| Crystal | Space group | System | Theory | Remark | Result |
|---|---|---|---|---|---|
| Ni2HgSe3 | P-3m1 | - | r2SCAN+rVV10 | - | E_f -0.35 eV/atom |
| Ti3As4O12 | Ccc2 | - | HSE | - | total magnetic moment per atom 0.00 Bohr magnetons per atom |
| Pt3Ni2 (012) | P-1 | - | r²SCAN | - | surface energy per unit area 1.83 J m⁻² |
| Sc5As2Se (011) | Pnma | - | r²SCAN | - | Ead (intact H2, r2SCAN) -0.27 eV |
| TiNb5C4 | C2/m | (11-2) surface | the study of adsorption in HSE06 (starting from r2SCAN's structures) | - | energy of hydrogen adsorption with the Heyd–Scuseria–Ernzerhof (HSE06) functional -1.19 eV; energy of nitrogen adsorption with the Heyd–Scuseria–Ernzerhof (HSE06) functional -4.20 eV; HSE06 adsorption energy difference ΔE_H* − ΔE_N* 3.013 eV |
| Cu3O2 (11-20) | R-3m | - | r²SCAN | - | *OH adsorption energy ΔE from r2SCAN 0.88 eV; *OOH adsorption energy ΔE from r2SCAN 4.22 eV; r2SCAN adsorption energy difference (OH minus OOH) -3.342 eV |
| Ti3C2P (11-20) | P63/mmc | - | r²SCAN | on (11−20), next to C and Ti | r2SCAN dissociative adsorption energy of H2 (adjacent fragments) -1.63 eV |
| Zn2Cu3La2 | Cmcm | - | r²SCAN | - | current spin polarization (I_maj − I_min)/(I_maj + I_min) 0.00 %; lowest Drude plasma frequency in any crystal direction 3.04 eV; ωp (maximum over directions) 3.96 eV; resistivity–MFP product 16.6 10⁻¹⁶ Ω m²; best-axis ρλ product 12.9 10⁻¹⁶ Ω m²; ρλ along the worst axis 19.9 10⁻¹⁶ Ω m² |